Relaxed structures from a DFT study of Al on C's site next to Si on C's site in C (Fd-3m)

They can include metastable forms and reference structures, such as a clean host or a free molecule. Learned potentials proposed many of the starting structures, and made any amorphous part.

A periodic cell (AlC254Si, net moment 1 μB), relaxed in HSE06:
256
Lattice="-7.0907 7.0907 7.0907 7.0907 -7.0907 7.0907 7.0907 7.0907 -7.0907" pbc="T T T"
C 6.201 6.202 -6.201
C 7.089 5.318 -5.317
C 5.317 7.091 -5.316
C 6.203 4.431 -4.432
C 4.433 6.205 -4.431
C 7.086 3.545 -3.545
C 5.318 5.317 -3.548
C 3.551 7.098 -3.546
C 2.665 2.663 -2.659
C 4.433 4.428 -2.665
C 7.965 4.435 -2.655
C 2.671 6.216 -2.663
C 6.202 6.204 -2.663
C 4.434 7.979 -2.662
C 2.659 9.75 -2.66
C 9.701 2.67 -2.613
C 3.546 1.773 -1.773
C 7.082 1.772 -1.77
C 5.316 3.538 -1.78
C 1.79 3.558 -1.769
C 3.55 5.314 -1.783
C 7.085 5.316 -1.777
C 5.318 7.088 -1.781
C 3.544 8.863 -1.777
C 10.569 1.763 -1.72
C 8.83 3.547 -1.746
C 2.661 0.888 -0.884
C 6.199 0.887 -0.886
C 4.431 2.657 -0.887
C 7.956 2.658 -0.87
C 2.667 4.434 -0.886
C 6.2 4.418 -0.898
C 0.888 6.213 -0.884
C 4.431 6.188 -0.906
C 2.655 7.973 -0.898
C 9.706 0.888 -0.845
C 0.923 2.673 -0.849
C -0.001 0 0.002
C 3.546 0 0
C 7.085 0.005 0.002
C 10.623 -0.004 0.018
C 1.79 1.776 0.018
C 5.315 1.772 0.001
C 8.837 1.772 0.025
C 3.547 3.543 0.001
C 7.08 3.54 0.004
C 0.003 3.558 0.018
C 1.771 5.316 -0.001
C 5.318 5.293 -0.025
C 3.543 7.064 -0.032
C 1.752 8.862 -0.019
C 6.202 6.162 0.843
C 4.42 7.931 0.838
C 2.659 -0.887 0.888
C 6.207 -0.875 0.883
C 9.746 -0.887 0.895
C 0.888 0.888 0.89
C 4.431 0.887 0.887
C 7.965 0.89 0.899
C 11.517 0.886 0.894
C -0.887 2.663 0.894
C 2.667 2.658 0.896
C 6.198 2.657 0.89
C 9.744 2.659 0.894
C 0.886 4.434 0.895
C 4.431 4.424 0.882
C 7.977 4.423 0.884
C -0.891 6.216 0.899
C 2.652 6.194 0.881
C 0.874 7.973 0.883
C -0.888 9.75 0.887
C 2.634 9.731 0.862
C 0.886 11.521 0.888
C 5.327 7.037 1.707
C 3.451 8.741 1.68
C 3.549 -1.771 1.777
C 10.638 -1.774 1.776
C 7.117 -1.741 1.771
C 1.771 0 1.774
C 5.318 0.004 1.773
C 8.866 0.01 1.778
C -0.002 1.773 1.775
C 3.548 1.772 1.777
C 7.083 1.773 1.78
C 10.635 1.775 1.777
C -1.776 3.546 1.777
C 1.773 3.543 1.776
C 5.314 3.541 1.772
C 8.863 3.542 1.775
C -0.011 5.314 1.778
C 3.54 5.309 1.768
C 7.094 5.3 1.76
C -1.774 7.097 1.78
C 1.74 7.064 1.771
C -0.005 8.863 1.773
C -1.774 10.632 1.777
C 1.77 10.631 1.777
C 6.25 -2.611 2.648
C 2.61 7.931 2.648
C 9.756 -2.654 2.659
C 2.634 -2.635 2.678
C 0.876 -0.877 2.661
C 4.432 -0.88 2.661
C 7.993 -0.866 2.66
C -0.889 0.888 2.66
C 2.659 0.887 2.659
C 6.201 0.89 2.662
C 9.752 0.892 2.661
C -2.659 2.658 2.661
C 0.884 2.657 2.659
C 4.432 2.657 2.66
C 7.975 2.659 2.661
C -0.893 4.428 2.661
C 2.653 4.424 2.659
C 6.204 4.424 2.655
C -2.66 6.205 2.661
C 0.865 6.188 2.66
C 4.425 6.193 2.653
C -0.891 7.979 2.662
C -2.658 9.749 2.66
C 0.879 9.748 2.661
C 1.752 -1.754 3.547
C 5.32 -1.757 3.549
C 8.887 -1.748 3.546
C -0.005 0.004 3.543
C 3.545 0.004 3.546
C 7.093 0.008 3.546
C -1.774 1.773 3.544
C 1.772 1.772 3.543
C 5.317 1.774 3.545
C 8.863 1.775 3.546
C -3.542 3.541 3.546
C -0.008 3.538 3.545
C 3.544 3.541 3.543
C 7.089 3.543 3.545
C -1.776 5.317 3.546
C 1.746 5.293 3.546
C 5.31 5.307 3.538
C -3.544 7.091 3.545
C -0.009 7.088 3.546
C -1.775 8.863 3.545
C 1.756 8.86 3.549
C -3.542 10.636 3.543
C 7.143 -3.48 3.555
C 3.478 7.037 3.555
C 3.451 -3.452 3.668
C 8.018 -2.616 4.43
C 2.655 -0.875 4.435
C 6.207 -0.875 4.436
C 0.885 0.887 4.428
C 4.434 0.89 4.43
C 7.976 0.89 4.431
C -0.889 2.656 4.428
C 2.662 2.657 4.426
C 6.202 2.658 4.43
C -2.66 4.431 4.431
C 0.874 4.418 4.428
C 4.426 4.424 4.432
C 7.979 4.428 4.43
C -4.429 6.202 4.43
C -0.892 6.204 4.431
C 2.615 6.162 4.43
C 6.194 6.183 4.423
C -2.66 7.979 4.43
C 0.874 7.973 4.436
C -0.891 9.747 4.43
C 4.42 -2.611 4.478
C 6.333 -4.21 4.561
C 4.209 7.848 4.561
C 7.097 -1.754 5.326
C 3.543 -1.741 5.345
C 1.773 0.005 5.314
C 5.318 0.008 5.321
C 8.864 0.004 5.313
C 0.002 1.772 5.31
C 3.551 1.773 5.311
C 7.085 1.775 5.314
C -1.773 3.545 5.314
C 1.775 3.54 5.308
C 5.317 3.543 5.318
C 8.862 3.544 5.318
C -3.545 5.318 5.318
C -0.005 5.316 5.313
C 3.532 5.3 5.322
C 7.09 5.316 5.318
C -5.317 7.09 5.318
C -1.776 7.095 5.314
C 1.753 7.083 5.326
C 7.14 -5.264 5.368
C 5.327 -3.48 5.371
C 5.263 7.04 5.368
C 6.194 -6.196 6.225
C 4.425 -4.426 6.216
C 2.652 -2.653 6.215
C 6.202 -2.616 6.246
C 0.888 -0.889 6.196
C 4.431 -0.866 6.221
C -0.883 0.882 6.193
C 2.671 0.89 6.193
C 6.202 0.89 6.204
C -2.658 2.657 6.198
C 0.902 2.658 6.184
C 4.433 2.659 6.203
C 7.967 2.657 6.195
C -4.431 4.43 6.205
C -0.884 4.435 6.193
C 2.656 4.423 6.205
C 6.201 4.428 6.207
C -2.658 6.213 6.195
C 0.877 6.202 6.207
C 4.416 6.167 6.242
C 5.31 -5.311 7.102
C 3.54 -3.541 7.1
C 1.771 -1.772 7.093
C 5.318 -1.748 7.116
C 0.007 -0.008 7.072
C 3.55 0.01 7.094
C 7.085 0.004 7.092
C -1.77 1.769 7.075
C 1.797 1.772 7.066
C 5.318 1.775 7.091
C -3.542 3.54 7.089
C 0.026 3.547 7.059
C 3.547 3.542 7.092
C 7.089 3.544 7.09
C -5.318 5.317 7.092
C -1.772 5.337 7.072
C 1.774 5.319 7.09
C 5.313 5.3 7.109
C 0.927 0.888 7.934
C -0.841 2.67 7.929
C 4.431 -2.654 7.985
C 2.667 -0.887 7.975
C 4.433 0.892 7.981
C 2.665 2.659 7.972
C 0.896 4.437 7.971
C 4.432 4.422 7.986
C -2.641 4.455 7.953
C 0.052 1.763 8.797
C -1.651 3.638 8.77
C 3.547 -1.774 8.866
C 1.79 -0.004 8.851
C 3.549 1.775 8.863
C 1.781 3.55 8.859
C -0.758 0.757 9.528
C 0.923 -0.924 9.735
C 2.665 0.886 9.746
C 0.897 2.665 9.744
C 2.667 -2.668 9.751
Si -2.622 2.621 9.788
C 1.79 -1.791 10.632
C 0.049 -0.05 10.582
C 1.783 1.78 10.629
Al -1.387 1.386 11.022
C 0.906 0.895 11.514
C 0.884 -0.885 13.293

A periodic cell (AlC254Si, charge -1), relaxed in r2SCAN:
256
Lattice="-7.1201 7.1201 7.1201 7.1201 -7.1201 7.1201 7.1201 7.1201 -7.1201" pbc="T T T"
C 6.232 6.222 -6.219
C 7.125 5.332 -5.333
C 5.341 7.117 -5.336
C 4.45 6.228 -4.451
C 7.119 3.557 -3.558
C 5.34 5.336 -3.563
C 6.228 2.67 -2.67
C 4.447 4.443 -2.678
C 8.008 4.448 -2.666
C 6.229 6.228 -2.676
C 4.449 8.01 -2.682
C 9.766 2.673 -2.635
C 3.566 1.779 -1.773
C 7.116 1.783 -1.779
C 1.79 3.567 -1.779
C 5.339 3.559 -1.783
C 8.882 3.559 -1.762
C 3.56 5.332 -1.797
C 7.118 5.341 -1.783
C 5.336 7.118 -1.796
C 3.55 8.9 -1.801
C 1.782 10.671 -1.779
C 10.643 1.766 -1.749
C 2.702 0.885 -0.855
C 6.229 0.896 -0.892
C 9.767 0.89 -0.865
C 0.918 2.682 -0.857
C 4.453 2.672 -0.889
C 7.998 2.675 -0.878
C 2.673 4.449 -0.894
C 6.225 4.45 -0.894
C 4.437 6.216 -0.922
C 2.641 8.003 -0.929
C 3.513 7.093 -0.078
C 0.008 -0.009 0.018
C 3.58 0 0.018
C 7.119 0.009 -0.004
C 10.671 -0.003 0.015
C 1.801 1.781 0.022
C 5.342 1.784 0.003
C 8.886 1.781 0.014
C 0.003 3.568 0.015
C 3.563 3.562 0.001
C 7.112 3.565 0.006
C 1.772 5.334 -0.006
C 5.336 5.339 -0.014
C 1.755 8.895 -0.026
C -0.001 10.66 0.018
C 4.359 7.961 0.77
C 2.682 -0.898 0.904
C 6.237 -0.875 0.882
C 9.79 -0.888 0.894
C 0.898 0.888 0.902
C 4.461 0.891 0.9
C 8.004 0.897 0.895
C 11.567 0.889 0.897
C -0.889 2.672 0.897
C 2.679 2.672 0.9
C 6.227 2.675 0.893
C 9.785 2.673 0.893
C 0.887 4.45 0.894
C 4.45 4.453 0.887
C 8.002 4.46 0.896
C 2.653 6.219 0.871
C 6.215 6.24 0.871
C 0.874 8.003 0.882
C -0.892 9.779 0.9
C 2.645 9.769 0.866
C 0.897 11.557 0.904
C 5.273 7.146 1.663
C 3.455 8.792 1.674
C 10.679 -1.783 1.783
C 7.147 -1.745 1.771
C 1.787 -0.005 1.787
C 5.346 0.005 1.782
C 8.904 0.011 1.781
C 0.003 1.778 1.784
C 3.567 1.782 1.786
C 7.115 1.784 1.783
C 10.679 1.783 1.782
C 1.782 3.56 1.782
C 5.34 3.565 1.781
C 8.898 3.563 1.782
C -0.011 5.336 1.781
C 3.557 5.341 1.774
C 7.111 5.356 1.787
C 1.745 7.093 1.771
C -0.006 8.894 1.782
C -1.782 10.672 1.786
C 1.788 10.664 1.786
C 6.271 -2.62 2.643
C 2.619 7.968 2.643
C 0.896 -0.896 2.674
C 4.455 -0.889 2.673
C 8.024 -0.871 2.664
C -0.887 0.887 2.67
C 2.675 0.889 2.673
C 6.229 0.894 2.671
C 9.791 0.896 2.667
C -2.667 2.667 2.668
C 0.892 2.669 2.669
C 4.453 2.673 2.671
C 8.007 2.673 2.669
C -0.896 4.448 2.667
C 2.669 4.45 2.667
C 6.231 4.455 2.671
C 0.87 6.216 2.664
C 4.447 6.243 2.66
C -0.895 8.011 2.671
C 0.888 9.784 2.673
C -0.89 11.565 2.673
C 7.155 -3.509 3.562
C 1.786 -1.787 3.563
C 5.345 -1.771 3.558
C 8.914 -1.764 3.556
C 0.003 -0.004 3.558
C 3.562 0 3.562
C 7.118 0.007 3.555
C 10.682 0.003 3.554
C -1.778 1.778 3.554
C 1.783 1.78 3.557
C 5.339 1.782 3.56
C 8.896 1.783 3.554
C -3.554 3.554 3.554
C -0.004 3.558 3.554
C 3.565 3.561 3.557
C 7.12 3.559 3.563
C -1.783 5.344 3.554
C 1.763 5.326 3.556
C 5.352 5.341 3.563
C -3.56 7.119 3.563
C -0.008 7.121 3.555
C 3.508 7.085 3.562
C -1.783 8.901 3.56
C 1.77 8.895 3.558
C 3.55 -3.551 3.656
C 8.035 -2.642 4.445
C 6.23 -0.884 4.449
C 9.793 -0.885 4.438
C 0.892 0.89 4.444
C 4.449 0.892 4.45
C 8 0.892 4.439
C -0.891 2.671 4.438
C 2.676 2.672 4.442
C 6.226 2.669 4.449
C 9.788 2.667 4.441
C 0.884 4.447 4.438
C -2.668 4.451 4.441
C -0.892 6.24 4.439
C 2.641 6.205 4.445
C -2.67 8.013 4.449
C 0.883 8.01 4.449
C 6.287 -4.303 4.498
C 4.447 -2.647 4.485
C 2.671 -0.888 4.454
C 8.018 4.433 4.46
C 4.453 4.45 4.452
C 6.279 6.148 4.514
C -4.434 6.221 4.46
C 4.303 7.953 4.498
C -4.451 9.786 4.452
C 7.122 -1.77 5.342
C 1.779 0.002 5.337
C 5.336 0.004 5.341
C 8.885 0.002 5.318
C 0.002 1.783 5.324
C 3.56 1.78 5.337
C 7.111 1.78 5.333
C -1.781 3.569 5.319
C 1.787 3.559 5.323
C 5.341 3.554 5.347
C -3.551 5.338 5.341
C 3.553 5.329 5.341
C -0.003 5.355 5.318
C -1.78 7.129 5.333
C 1.769 7.118 5.342
C 7.169 -5.302 5.403
C 5.353 -3.523 5.371
C 3.561 -1.763 5.358
C 7.126 5.288 5.397
C -5.288 7.114 5.397
C 5.302 7.071 5.403
C 4.45 -4.45 6.235
C 2.664 -2.665 6.239
C 0.885 -0.885 6.226
C 4.445 -0.878 6.242
C 8.004 -0.887 6.224
C -0.897 0.897 6.207
C 2.669 0.894 6.226
C 6.223 0.89 6.228
C -2.678 2.677 6.199
C 0.903 2.682 6.198
C 4.448 2.667 6.231
C 7.998 2.66 6.223
C -4.445 4.445 6.233
C 2.67 4.446 6.226
C -0.884 4.479 6.191
C -2.661 6.241 6.223
C 0.886 6.236 6.224
C 6.227 -6.228 6.268
C 6.229 -2.647 6.255
C 6.234 4.418 6.265
C -6.215 6.215 6.261
C 4.437 6.201 6.263
C 0.026 3.606 7.042
C 5.335 -5.336 7.134
C 3.557 -3.558 7.124
C 1.773 -1.774 7.125
C 5.338 -1.766 7.134
C -0.008 0.007 7.106
C 3.554 0.007 7.126
C 7.11 0 7.117
C -1.799 1.798 7.062
C 1.78 1.784 7.106
C 5.336 1.778 7.123
C -3.556 3.556 7.113
C 3.558 3.556 7.121
C -5.33 5.329 7.138
C 1.786 5.347 7.114
C 5.339 5.319 7.142
C -1.776 5.364 7.094
C -0.842 2.761 7.89
C 4.447 -2.666 8.013
C 2.659 -0.883 8.016
C 6.222 -0.885 8.015
C 0.879 0.904 7.991
C 4.444 0.892 8.013
C 2.666 2.669 8.007
C 4.448 4.44 8.02
C -2.649 4.474 7.986
C 0.9 4.466 7.991
C -0.026 1.846 8.783
C -1.672 3.665 8.794
C 5.337 -3.559 8.902
C 3.556 -1.778 8.902
C 1.763 0.009 8.907
C 5.335 0.004 8.903
C 3.555 1.78 8.901
C 1.779 3.563 8.894
C -3.545 5.332 8.906
C -1.199 1.198 9.348
C 2.682 -2.683 9.793
C 0.906 -0.907 9.815
C 4.447 -0.888 9.789
C 2.664 0.889 9.791
Si -2.448 2.447 9.838
C 0.877 2.673 9.78
C 4.446 2.666 9.791
C -4.428 4.428 9.805
C 2.67 4.451 9.787
C 1.805 -1.805 10.678
C 1.778 1.768 10.683
C 3.558 3.555 10.677
C 0.182 -0.183 10.867
Al -1.082 1.082 11.051
C 0.971 0.84 11.634

A periodic cell (AlC254Si, charge -1), relaxed in HSE06:
256
Lattice="-7.0907 7.0907 7.0907 7.0907 -7.0907 7.0907 7.0907 7.0907 -7.0907" pbc="T T T"
C 6.201 6.2 -6.198
C 7.085 5.321 -5.316
C 5.317 7.091 -5.315
C 6.202 4.431 -4.43
C 4.432 6.205 -4.43
C 7.085 3.546 -3.544
C 5.317 5.317 -3.546
C 3.551 7.096 -3.545
C 2.665 2.661 -2.657
C 4.432 4.428 -2.663
C 7.963 4.438 -2.655
C 2.67 6.213 -2.663
C 6.201 6.206 -2.661
C 4.433 7.979 -2.662
C 9.709 2.671 -2.623
C 3.548 1.774 -1.773
C 7.085 1.773 -1.77
C 5.318 3.539 -1.778
C 1.79 3.552 -1.765
C 3.55 5.314 -1.781
C 7.085 5.317 -1.775
C 5.317 7.089 -1.778
C 3.544 8.863 -1.778
C 10.59 1.755 -1.727
C 8.835 3.545 -1.748
C 2.665 0.889 -0.882
C 6.202 0.889 -0.888
C 4.433 2.658 -0.886
C 7.959 2.659 -0.871
C 2.667 4.433 -0.885
C 6.2 4.42 -0.895
C 0.888 6.21 -0.884
C 4.431 6.189 -0.904
C 2.653 7.974 -0.899
C 9.714 0.889 -0.849
C 0.931 2.66 -0.841
C 0 -0.001 0.006
C 3.547 0.005 -0.003
C 7.088 0.006 0.001
C 10.628 -0.007 0.017
C 1.797 1.776 0.025
C 5.317 1.773 0.001
C 8.842 1.771 0.023
C 3.55 3.543 0.003
C 7.082 3.54 0.004
C 0.007 3.552 0.018
C 1.772 5.315 0
C 5.319 5.296 -0.021
C 3.546 7.066 -0.028
C 1.737 8.865 -0.035
C 4.419 7.941 0.846
C 2.608 9.733 0.836
C 2.657 -0.88 0.885
C 6.207 -0.873 0.881
C 9.748 -0.888 0.895
C 0.89 0.889 0.893
C 4.432 0.889 0.887
C 7.968 0.89 0.898
C 11.52 0.885 0.893
C -0.885 2.661 0.893
C 2.672 2.657 0.9
C 6.199 2.658 0.89
C 9.747 2.657 0.893
C 0.887 4.433 0.895
C 4.433 4.426 0.884
C 7.978 4.423 0.886
C -0.891 6.213 0.898
C 2.655 6.195 0.883
C 6.201 6.167 0.851
C 0.873 7.974 0.881
C 0.879 11.524 0.885
C 3.413 8.756 1.641
C 5.335 7.045 1.727
C 3.542 -1.757 1.77
C 10.638 -1.776 1.778
C 7.115 -1.744 1.774
C 1.769 0.005 1.775
C 5.318 0.005 1.772
C 8.867 0.008 1.778
C -0.001 1.774 1.776
C 3.551 1.774 1.779
C 7.085 1.773 1.779
C 10.637 1.773 1.776
C -1.774 3.544 1.776
C 1.775 3.543 1.778
C 5.317 3.542 1.774
C 8.866 3.541 1.775
C -0.009 5.314 1.778
C 3.544 5.312 1.772
C 7.098 5.301 1.766
C -1.773 7.096 1.779
C 1.744 7.066 1.774
C -0.006 8.863 1.772
C -1.774 10.63 1.779
C 1.757 10.639 1.77
C 6.24 -2.619 2.647
C 2.618 7.941 2.647
C 9.755 -2.656 2.661
C 2.608 -2.609 2.676
C 0.867 -0.868 2.662
C 4.431 -0.879 2.659
C 7.992 -0.869 2.659
C -0.891 0.89 2.661
C 2.659 0.889 2.66
C 6.202 0.889 2.661
C 9.753 0.891 2.66
C -2.657 2.657 2.661
C 0.886 2.658 2.661
C 4.433 2.658 2.661
C 7.976 2.658 2.66
C -0.891 4.428 2.66
C 2.656 4.426 2.661
C 6.206 4.425 2.657
C -2.658 6.205 2.66
C 0.868 6.189 2.659
C 4.43 6.195 2.658
C -0.89 7.979 2.661
C -2.658 9.748 2.661
C 0.878 9.75 2.659
C 5.318 -1.761 3.546
C 8.885 -1.752 3.547
C 1.737 -1.737 3.544
C -0.01 0.01 3.544
C 3.544 0.005 3.546
C 7.092 0.005 3.545
C -1.774 1.773 3.545
C 1.773 1.773 3.545
C 5.317 1.773 3.545
C 8.863 1.773 3.545
C -3.54 3.539 3.544
C -0.006 3.539 3.546
C 3.546 3.542 3.545
C 7.09 3.542 3.545
C -1.774 5.317 3.545
C 1.751 5.296 3.547
C 5.316 5.309 3.544
C -3.543 7.091 3.545
C -0.006 7.089 3.545
C -1.774 8.864 3.545
C 1.761 8.863 3.546
C -3.542 10.635 3.545
C 7.136 -3.5 3.563
C 3.499 7.045 3.563
C 3.413 -3.414 3.653
C 8.014 -2.624 4.429
C 2.653 -0.873 4.435
C 6.206 -0.879 4.434
C 0.884 0.889 4.43
C 4.433 0.889 4.43
C 7.975 0.889 4.429
C -0.889 2.657 4.429
C 2.662 2.658 4.427
C 6.2 2.657 4.428
C 9.75 2.658 4.43
C -2.658 4.431 4.43
C 0.877 4.42 4.428
C 4.429 4.425 4.434
C 7.981 4.426 4.429
C -4.426 6.2 4.429
C -0.889 6.206 4.429
C 2.623 6.167 4.429
C 6.204 6.185 4.432
C -2.658 7.981 4.428
C 0.878 7.975 4.434
C -0.89 9.748 4.43
C 4.419 -2.619 4.468
C 6.373 -4.255 4.601
C 4.255 7.808 4.601
C 7.096 -1.759 5.324
C 3.546 -1.745 5.343
C 1.773 0.006 5.316
C 5.317 0.005 5.32
C 8.864 0.002 5.313
C 0.002 1.773 5.313
C 3.551 1.773 5.313
C 7.08 1.774 5.308
C -1.772 3.546 5.313
C 1.776 3.54 5.31
C 5.317 3.542 5.318
C 8.86 3.543 5.313
C -3.544 5.321 5.313
C -0.003 5.317 5.313
C 3.538 5.301 5.326
C 7.091 5.312 5.319
C -5.313 7.09 5.319
C -1.775 7.1 5.308
C 1.759 7.085 5.324
C 7.148 -5.281 5.376
C 5.335 -3.5 5.364
C 5.281 7.033 5.376
C 6.204 -6.204 6.224
C 4.43 -4.431 6.214
C 2.655 -2.656 6.213
C 6.201 -2.624 6.242
C 0.888 -0.888 6.199
C 4.431 -0.869 6.22
C -0.885 0.884 6.197
C 2.67 0.89 6.196
C 6.201 0.889 6.203
C -2.66 2.659 6.197
C 0.901 2.659 6.187
C 4.432 2.658 6.204
C 7.958 2.656 6.186
C -4.434 4.434 6.198
C -0.883 4.437 6.191
C 2.658 4.423 6.206
C 6.201 4.426 6.209
C -2.657 6.223 6.186
C 0.88 6.203 6.206
C 4.43 6.159 6.25
C 5.316 -5.317 7.1
C 3.544 -3.544 7.097
C 1.772 -1.773 7.093
C 5.319 -1.752 7.113
C 0.006 -0.006 7.078
C 3.55 0.008 7.095
C 7.085 0.002 7.092
C -1.773 1.772 7.079
C 1.795 1.771 7.07
C 5.317 1.773 7.091
C -3.549 3.548 7.075
C 0.024 3.545 7.063
C 3.547 3.541 7.094
C 7.085 3.543 7.088
C -5.32 5.319 7.09
C 1.775 5.318 7.091
C 5.314 5.294 7.115
C -1.775 5.354 7.055
C 0.923 0.889 7.942
C -0.851 2.671 7.937
C -2.642 4.482 7.927
C 4.433 -2.656 7.983
C 2.667 -0.888 7.976
C 4.432 0.891 7.981
C 2.665 2.657 7.975
C 6.202 2.658 7.978
C 0.895 4.435 7.974
C 4.433 4.418 7.99
C -1.666 3.677 8.732
C 0.045 1.755 8.818
C 3.55 -1.776 8.866
C 1.79 -0.007 8.856
C 3.548 1.773 8.865
C 1.779 3.546 8.863
C -0.718 0.717 9.573
C 0.931 -0.932 9.748
C 2.665 0.885 9.748
Si -2.715 2.714 9.695
C 0.895 2.66 9.749
C 2.672 -2.672 9.751
C 1.797 -1.797 10.632
C 0.057 -0.058 10.6
C 1.781 1.774 10.635
Al -1.551 1.551 10.858
C 0.905 0.886 11.522
C 0.885 -0.886 13.295
